* ordered Hf0.5Zr0.5N in #59: PBE enthalpy of formation -1.72 eV per atom
* AlNb2C MAX phase: r²SCAN+rVV10 (remark: doubtful: it includes the strain energy of another functional's geometry) enthalpy of formation -0.63 eV per atom
* TiMo3Al2C2 in P3m1: r²SCAN+rVV10 (remark: doubtful: it includes the strain energy of another functional's geometry) enthalpy of formation -0.39 eV per atom
* ordered In0.5Ga0.5P in #39: PBE enthalpy of formation -0.31 eV per atom
* PbNa2SiO4 in #47: PBE+D3(BJ) enthalpy of formation -1.53 eV per atom
* AlAgPtCo in #99: SevenNet-l3i5 (machine-learned potential) enthalpy of formation -0.15 eV per atom
* ordered AgSn0.5Si0.5 in #31: PET-MAD-S 1.6 (machine-learned potential) enthalpy of formation 0.28 eV per atom
* AlYSi2O7 in #12: WC (remark: doubtful: it includes the strain energy of another functional's geometry) enthalpy of formation -3.12 eV per atom